Pd2TeSeS2 (P1), P1 order with 56% unlike pairs
functional: r2SCAN meta-GGA
remark: doubtful: it includes the strain energy of another functional's geometry
energy relative to the ordered P21 structure: 3.181 meV atom⁻¹